DFT results

We ran r²SCAN molecular dynamics on one impact of a neutral 50 eV Ar atom on rearranged amorphous Si3N4 with F and NH (angle of incidence 30° (normal = 0°), 1.59 Å from H 1.0 Å below the top and 1.66 Å from N 1.8 Å below the top, 0 K, depth below the topmost host atom, negative for positions above it) (remark: the slab is thin for this impact; one trajectory, not a mean; a learned potential made the glass) and found that its projectile depth at 0.8 fs is -1.99 Å, its projectile depth at 5 fs is -1.43 Å, its projectile depth at 9.2 fs is -0.86 Å, its projectile depth at 13.4 fs is -0.31 Å, its projectile depth at 17.8 fs is 0.24 Å and its projectile depth at 22.4 fs is 0.75 Å.

When gallium mononitride (GaN) (F-43m, no. 216) (sheared along [1-10] on (111), cell otherwise free to relax) is calculated with DFT-r2SCAN, the strain energy at 38.5% shear strain is 334.2 meV per atom and the strain energy at 42% shear strain is 378.3 meV per atom.

We ran DFT-HSE06 on Sc on Mg's site next to Sc on Mg's site in MgO (Fm-3m) (charge 0, spin 1, about D2h symmetry, nucleus: O with 6 Mg at 2.08 to 2.11 Å, 4.7 Å from the atom with the most spin, mean of 2 alike) and found that its smallest-magnitude principal value of the ¹⁷O hyperfine tensor is -0.88 MHz, its ¹⁷O A-tensor eigenvalue of intermediate magnitude is -0.89 MHz, its largest-magnitude principal value of the ¹⁷O hyperfine tensor is -1.28 MHz and its core contribution to the ¹⁷O Fermi contact term is 0.02 MHz.

We ran PBEsol on r²SCAN+rVV10 geometries on a Pca2_1 Hf0.5Zr0.5O2 (101) slab in vacuum (8 cation layers) (polar axis: c, cation order: alternating Hf/Zr planes, cell: 1×2 (74 Å²), adsorbates per cell: 1 OH⁻ (positive face) and 1 H⁺ (negative face)) (remark: not checked against measurements; includes the effect of the field from its faces' net charge; the bare film is only metastable) and found that its reaction energy relative to the bare film per pair of charges added to the surfaces, with uptake of H2O (negative if favorable) is -3.327 eV.